Simulation summary

monoclinic ordered Ag$_{2}$Al$_{0.25}$Ga$_{0.75}$ in Cm | DFT-PBEsol | average distance from Al to its 12 nearest neighbors 2.838 Å | average distance from Ga to its 12 nearest neighbors 2.847 Å
orthorhombic Sc$_{8}$AlInBi$_{2}$N$_{4}$ in Imm2 | DFT-r2SCAN | average distance from Al to its 12 nearest neighbors 3.194 Å
Fe12AlGa3 in Imm2 | DFT-PBEsol | average distance from Al to its 12 nearest neighbors 2.557 Å